DFT results

Crystal, Symmetry, Theory, Volume per atom [A^3/atom]
hafnium zirconium tin arsenide (HfZr3Sn2As2), P3m1, optB86b-vdW, 22.0